Simulation summary

La2Ni8RhAl [Cmmm] | r2SCAN | formation enthalpy: -0.35 eV per atom
CuBa$_{2}$TeO$_{6}$ [I4/mmm] | r2SCAN | energy offset ΔE to the next same-spin valence band: 0.03 eV
Al$_{2}$Ir$_{3}$Hf [P4/mmm] | r2SCAN | imaginary part of the interband dielectric function at 3 eV: 12 | imaginary part of the interband dielectric function at 5 eV: 10
RhRu$_{2}$Ti$_{3}$ [P4/mmm] | r2SCAN | C11: 364 GPa | C12: 161 GPa | C13: 142 GPa | C33: 386 GPa | C44: 83.0 GPa | C66: 84.0 GPa
C$_{20}$H$_{20}$Cl$_{4}$I$_{2}$N$_{4}$ [P-1] | r²SCAN+rVV10 | atomic volume: 11.4 Å3/atom
RuAu$_{2}$Br$_{6}$ [C2/c] | r²SCAN+rVV10 | Au 5d orbital occupancy per atom: 9.7 | normalized first moment of the occupied Au 5d projected density of states about E$_{F}$: -2.77 eV | Ru 4d orbital occupancy per atom: 6.6 | normalized first moment of the occupied Ru 4d projected density of states about E$_{F}$: -3.08 eV | Br 4p orbital occupancy per atom: 5.2 | normalized first moment of the occupied Br 4p projected density of states about E$_{F}$: -3.01 eV
NbSbO$_{4}$ [Cm] | r2SCAN | EFG V$_{zz}$ (Nb): -6.56 ×10²¹ V/m² | Nb quadrupolar asymmetry parameter η$_{Q}$: 0.47 | Nb NQCC (absolute value): 50.8 MHz | highest ν$_{NQR}$(Nb): 8.30 MHz | EFG V$_{zz}$ (Sb): -27.2 ×10²¹ V/m² | Sb quadrupolar asymmetry parameter η$_{Q}$: 0.29
SnIn$_{2}$BiSe$_{4}$ [P2/m] | r²SCAN+rVV10 | formation enthalpy: -0.45 eV per atom
NbCoRbSe$_{3}$ [P2$_{1}$/m] | r²SCAN shifted to the HSE06 gap | n$_{b}$(589 nm): 3.20 | refractive index n at 22° from [100] (λ = 589 nm): 2.67 | index of refraction at 589 nm for light polarized 48° from the c-axis: 3.91
Mg$_{2}$SeS [R-3m] | r2SCAN | Se 4p orbital occupancy per atom: 5.4 | centroid of the occupied Se 4p PDOS (E$_{VBM}$ = 0): -2.11 eV | S 3p orbital occupancy per atom: 5.5 | centroid of the occupied S 3p PDOS (E$_{VBM}$ = 0): -2.63 eV
Zn$_{3}$PtSr$_{4}$ [Pmm2] | r2SCAN | compression modulus: 31 GPa
GaFe$_{8}$NbTa$_{2}$ [P3m1] | r2SCAN | EFG V$_{zz}$ (Nb): -0.49 ×10²¹ V/m² | Nb quadrupolar asymmetry parameter η$_{Q}$: 0.00 | Nb NQCC (absolute value): 3.80 MHz | highest ν$_{NQR}$(Nb): 0.633 MHz | EFG V$_{zz}$ (Ga): -0.20 ×10²¹ V/m² | Ga quadrupolar asymmetry parameter η$_{Q}$: 0.00